HSE06 ΔSCF on r2SCAN+rVV10 geometries gives a C atom (bonded to H, O and 2 C) of intact adsorbed AlMe2(OiPr) on α-cristobalite SiO₂(101) surface with 2.4 OSi(CH3)3 and 2.4 OH groups per nm² (at a coverage of 0.61/nm²) (remark: not checked against measurements; one of several forms of this termination) a core-level C 1s binding-energy shift (relative to C bonded to H, O and 2 C in gaseous AlMe2(OiPr)) of -1.54 eV.

r2SCAN-D4//ωB97X-D3(BJ) predicts that the gas-phase dissociative electron attachment e⁻ + HCOOMe → CH3OCO⁻ + H (parent molecule: methyl formate) (remark: not checked against measurements) has a thermochemical threshold energy at 0 K of 2.91 eV.

r2SCAN+rVV10 gives Si0.5Ge0.5(100)-(2×1), with one Cl on each dimer atom, after replacing 4.9 Cl per nm² by F (1.23 nm² cell) (remark: a rebuilt layer, which a real surface needn't reach; one random arrangement of the alloy) a mean Bader charge before the modification (surface Si bonded to 1 F of the added atoms) of 0.94 e, a mean Bader charge after the modification (surface Si bonded to 1 F of the added atoms) of 1.01 e, a mean length of the intact back bonds to Ge, Si before the modification (surface Si bonded to 1 F of the added atoms) of 2.398 Å and a mean length of the intact back bonds to Ge, Si after the modification (surface Si bonded to 1 F of the added atoms) of 2.482 Å.

transition-state theory on rev-vdW-DF2//r2SCAN+rVV10 gives bis(cyclopentadienyl)ruthenium adsorbed on a full inhibitor layer of butanethiol (bound by BuSH → C4H9S* + ½ H2; 5.6 per nm²), less one molecule per cell, on bare TiN(100) (1.78 nm² cell, gas at 10 Pa) (remark: not checked against measurements; the reference layer relaxed to a lower form; with estimated vibrations) a log10 of the equilibrium fractional coverage by the intact molecule, ignoring reactions (250 °C) of -8.7.